Calculated properties

[PW6B95-D3(BJ)//ωB97X-D3(BJ) (ωB97X-V for some structures)] the gas-phase oxidative addition MoCp(CO)(NO) + SiH2Cl2 → Mo(SiH2Cl)CpCl(CO)(NO) (remark: the same calculation in ωB97M-V missed its lab check on transition metals' reaction enthalpies): reaction enthalpy at 298 K = -117.9 kJ/mol
[r2SCAN meta-GGA] wurtzite zinc oxide, Sb-for-Zn substitution (SbZn), most stable geometry for each charge state (remark: not checked against measurements): relaxation volume (charge +3, Fermi level at the valence band top) = 20.7 Å³, relaxation volume (charge +3, Fermi level at the conduction band bottom) = 25.6 Å³, slope of the formation energy with tensile biaxial strain in the (001) plane (charge +3, Fermi level at the valence band top) = -290 meV/%, slope of the formation energy with tensile strain under uniaxial stress along [100] (charge +3, Fermi level at the valence band top) = -76 meV/%
[r2SCAN meta-GGA] amorphous InGaZnO4 of low density (4.75 g/cm³), O atom (bonded to 2 In and 1 Zn; 2.41 Å from the defect) at an O vacancy holding one H (charge -1; as H on metal; the missing O was bonded to 3 In; nearest metals In at 2.0 Å, In at 2.6 Å, In at 2.9 Å, Zn at 3.1 Å and In at 3.6 Å) (remark: not checked against measurements; a learned potential made the glass; metals trap two of the electrons, and in HSE06 such forms are almost never as stable as charge +1; without the cell's charged background, about 0.2 eV higher per unit of positive charge; with the core hole its sign may differ): initial-state O 1s binding-energy shift (relative to its element's mean in the defect-free film) = 0.04 eV, initial-state O 1s binding-energy shift (relative to the same atom without the defect) = 0.56 eV
[r2SCAN+rVV10] single Mn atom on freestanding pristine monolayer TiS₂ in the 1T phase, landing site, 48 atoms in the sheet supercell: work function (on the atom's side) = 5.11 eV